With r2SCAN + harmonic transition-state theory, we obtain for V_O near the SiO2/Si0.75Ge0.25(001) interface, Si0.75Ge0.25 strained to Si (0.1 Å into the amorphous SiO2 from interface 1, total charge 0, reaction: Si-Si + HF → Si-F + H-Si) (remark: one path at one site in one model; only H's modes are counted; no tunnelling; not checked against measurements) a kf,H/kf,D at 125 °C of 4.2, a kf,H/kf,D at 400 °C of 2.4, a hydrogen/deuterium rate ratio of the back reaction at 125 °C of 2.6 and a hydrogen/deuterium rate ratio of the back reaction at 400 °C of 1.9. With r2SCAN + harmonic transition-state theory, we obtain for a threefold-coordinated Si atom with one dangling bond and three N neighbours, near the interface between Si3N4 and the polar faces of GaN (1.0 Å into the amorphous Si3N4 from interface 2, the N face, (000-1), of GaN against Si3N4, total charge 0, reaction: Si-H + H′2 → Si-H′ + HH′) (remark: one path at one site in one model; only H's modes are counted; no tunnelling; not checked against measurements) a kf,H/kf,D at 125 °C of 2.8, a kf,H/kf,D at 400 °C of 2.3, a hydrogen/deuterium rate ratio of the back reaction at 125 °C of 2.3 and a hydrogen/deuterium rate ratio of the back reaction at 400 °C of 2.1. Calculations on a regular Si-Si bond near the interface of nitrided SiO2 on Si(001) (1.2 Å into the Si from interface 1, total charge 0, reaction: Si-Si + HF → Si-F + H-Si) with r2SCAN + harmonic transition-state theory (remark: one path at one site in one model; only H's modes are counted; no tunnelling; not checked against measurements) yield a kf,H/kf,D at 125 °C of 4.3, a kf,H/kf,D at 400 °C of 2.5, a hydrogen/deuterium rate ratio of the back reaction at 125 °C of 2.0 and a hydrogen/deuterium rate ratio of the back reaction at 400 °C of 1.6. Calculations on O-vacancy defect near the interface of an amorphous SiO2 film on amorphous InGaZnO4 (model #2) (6.6 Å into the amorphous InGaZnO4 from interface 1, total charge 0, reaction: the O vacancy + H2 → 2 H on its cations) with r2SCAN + harmonic transition-state theory (remark: one path at one site in one model; only H's modes are counted; no tunnelling; not checked against measurements) yield a kf,H/kf,D at 125 °C of 2.4, a kf,H/kf,D at 400 °C of 2.0, a hydrogen/deuterium rate ratio of the back reaction at 125 °C of 1.5 and a hydrogen/deuterium rate ratio of the back reaction at 400 °C of 1.4.